{"compound": "CaZrTi₂O₇", "space_group": "C2", "system": "neutral missing O atom (v_O) (site 4 of 4), 33-atom simulation cell", "method": "DSH", "calculated largest energy gap near the Fermi level [eV]": 3.905, "calculated energy separation between the highest filled and lowest empty states [eV]": 2.951}
{"compound": "Sn₂PtS₆", "space_group": "C2/m", "system": "free-standing 2D crystal, 1-layer-thick film", "method": "r2SCAN+D3(BJ)", "mh* (harmonic average over directions) [m₀]": 0.507}
{"compound": "Sc₃PdAg₃O₈", "space_group": "C2/m", "system": "Hg substitutional on Ag (Hg_Ag) (site 2 of 2), 1-in-6 replacement", "method": "HSE06", "energy of substitution [eV]": 0.6}
{"compound": "Pb4Cd2S3Se3", "space_group": "C2/m", "system": "(010) surface, 12.4 Å film", "method": "HISS+SOC", "conduction band minimum below the vacuum level [eV]": 3.7}
{"compound": "SrLa5In4", "space_group": "P4/mmm", "method": "r²SCAN", "V/N [A^3/atom]": 35}
{"compound": "Co₃Pd", "space_group": "P4/mmm", "system": "neutral Co-on-Pd antisite defect (Co_Pd), supercell of 32 atoms, under palladium-rich conditions", "method": "SevenNet-l3i5 (machine-learned potential)", "E_f [eV]": 0.3}
{"compound": "BaCaMg", "space_group": "C2/m", "system": "La substitutional on Ca (La_Ca), 1-in-12 replacement", "method": "HSE06", "DOS near EF (about ±0.4 eV) [states/eV per atom]": 1.026}
{"compound": "ordered Ta₀.₂₅Nb₁.₇₅N", "space_group": "P3m1", "system": "neutral missing N atom (v_N) (site 1 of 4), supercell size: 48 atoms, reference: pure elements", "method": "SevenNet-0 (machine-learned potential)", "E_f [eV]": 2.4}
{"compound": "CsPbInBr₄Cl₂", "space_group": "C2", "method": "DD-PBE0", "calculated band gap [eV]": 4.9}
{"compound": "cubic SrTiO₃", "space_group": "Pm3̄m", "system": "Mn substitutional on Ti (Mn_Ti), 1-in-8 replacement", "method": "PBEsol", "M_tot per cell [Bohr magnetons]": 3, "maximum site-projected spin moment [Bohr magnetons]": 2.325}
{"compound": "HfWC", "space_group": "P31m", "system": "neutral missing C atom (v_C) (site 2 of 2), 27-atom simulation cell", "method": "HSE06", "DOS near EF (about ±0.4 eV) [states/eV per atom]": 0.390}
{"compound": "La₃Pd", "space_group": "Cmcm", "system": "neutral native La interstitial (Laᵢ), supercell of 24 atoms, under palladium-rich conditions", "method": "r2SCAN+SOC", "E_f [eV]": 1.9}
{"compound": "ScRuIn", "space_group": "P-62m", "system": "(10-10) surface, 4.4 Å film", "method": "LDA", "WF [eV]": 3.9}
{"compound": "Li₃ClI₂", "space_group": "Imm2", "system": "neutral interstitial Ar (Arᵢ), 30-atom simulation cell", "method": "AM05", "calculated largest energy gap near the Fermi level [eV]": 4.303, "calculated energy separation between the highest filled and lowest empty states [eV]": 4.303}
{"compound": "W2C", "system": "(11-20) film, about 10 Å thick, with Mo for the outermost W", "method": "r²SCAN", "DOS near EF (about ±0.2 eV) [states/eV per atom]": 0.595}
{"compound": "SbSeO", "system": "Pb substitutional on Sb (Pb_Sb) in a sheet, 1-in-10 replacement", "method": "r²SCAN", "remark": "doubtful", "WF [eV]": 4.8}